DFT results

Crystal, Space group, Functional, Elastic constant C33 [GPa], Elastic constant C44 [GPa], Poisson's ratio (Hill average), Longitudinal speed of sound in a polycrystal [km/s], Transverse speed of sound in a polycrystal [km/s], Elastic Debye temperature [K]
Mo2W5, R-3m, PBEsol, 485.4, 155.7, 0.297, 5.463, 2.938, 390.8